DFT results

La4Ti3O12(01-12) [R-3]/InSe(0001) [P63/mmc] interface by r2SCAN+rVV10 with HSE06 band edges -> valence band offset (La4Ti3O12 relative to InSe) 0.118 eV, conduction band offset (La4Ti3O12 relative to InSe) 3.49 eV
LaOCl(001) [P4/nmm]/Dy2O2Te(103) [I4/mmm] interface by r2SCAN+rVV10 with HSE06 band edges (remark: 4f levels left out) -> valence band offset (LaOCl relative to Dy2O2Te) -3.03 eV, conduction band offset (LaOCl relative to Dy2O2Te) 0.905 eV
GaAs(110) [F-43m]/Sm2O2Te(103) [I4/mmm] interface by r2SCAN+rVV10 with HSE06 band edges (remark: 4f levels left out) -> valence band offset (GaAs relative to Sm2O2Te) 0.334 eV, conduction band offset (GaAs relative to Sm2O2Te) -0.385 eV
AlP(110) [F-43m]/ZnGeAs2(110) [I-42d] interface by r2SCAN+rVV10 with HSE06 band edges -> valence band offset (AlP relative to ZnGeAs2) -1.35 eV, conduction band offset (AlP relative to ZnGeAs2) -0.108 eV
SnSe(100) [Pnma]/CsS(011) [Immm] interface by r2SCAN+rVV10 with HSE06 band edges -> valence band offset (SnSe relative to CsS) -0.281 eV, conduction band offset (SnSe relative to CsS) -2.00 eV
NaCl(100) [Fm-3m]/AlInP2(112) [P-4m2] [zincblende (110)] interface, fit 3 by r2SCAN+rVV10 with HSE06 band edges -> valence band offset (NaCl relative to AlInP2) -3.57 eV, conduction band offset (NaCl relative to AlInP2) 0.928 eV
KF(100) [Fm-3m]/LiCl(100) [Fm-3m] interface by r2SCAN+rVV10 with HSE06 band edges -> valence band offset (KF relative to LiCl) -1.72 eV, conduction band offset (KF relative to LiCl) -1.22 eV
Fd-3m Ge(111) on P-3m1 MgAl2C2(0001) by r2SCAN+rVV10 with HSE06 band edges -> valence band offset (Ge relative to MgAl2C2) 0.848 eV, conduction band offset (Ge relative to MgAl2C2) -1.01 eV
Al2O3(100) [C2/m]/AlNbO4(001) [C2/m] interface by r2SCAN+rVV10 with HSE06 band edges -> valence band offset (Al2O3 relative to AlNbO4) 0.126 eV, conduction band offset (Al2O3 relative to AlNbO4) 1.65 eV
AlGaAs2(100) [P-4m2] [zincblende (110)]/Al2TiO5(010) [Cmcm] interface by r2SCAN+rVV10 with HSE06 band edges -> valence band offset (AlGaAs2 relative to Al2TiO5) 3.58 eV, conduction band offset (AlGaAs2 relative to Al2TiO5) 0.610 eV
AlN(10-10) [P63mc]/GeTe(100) [Fm-3m] interface by r2SCAN+rVV10 with HSE06 band edges -> valence band offset (AlN relative to GeTe) -3.14 eV, conduction band offset (AlN relative to GeTe) 2.23 eV
ZnSe(110) [F-43m]/CoF2(100) [P42/mnm] interface by r2SCAN+rVV10 with HSE06 band edges -> valence band offset (ZnSe relative to CoF2) 1.64 eV, conduction band offset (ZnSe relative to CoF2) -0.984 eV
LiF(100) [Fm-3m]/CdSe(110) [F-43m] interface, fit 2 by r2SCAN+rVV10 with HSE06 band edges -> valence band offset (LiF relative to CdSe) -3.84 eV, conduction band offset (LiF relative to CdSe) 6.62 eV
P-3m1 SrMg2N2(0001) on R-3m RbHoSe2(11-20), fit 2 by r2SCAN+rVV10 with HSE06 band edges (remark: 4f levels left out) -> valence band offset (SrMg2N2 relative to RbHoSe2) 0.224 eV, conduction band offset (SrMg2N2 relative to RbHoSe2) 0.605 eV
ZnCl2(010) [Pna21]/SrMg2As2(10-11) [P-3m1] interface by r2SCAN+rVV10 with HSE06 band edges -> valence band offset (ZnCl2 relative to SrMg2As2) -3.13 eV, conduction band offset (ZnCl2 relative to SrMg2As2) 0.581 eV
F-43m InSb(100) on Fm-3m ScN(100) by r2SCAN+rVV10 with HSE06 band edges -> valence band offset (InSb relative to ScN) 0.957 eV, conduction band offset (InSb relative to ScN) 0.123 eV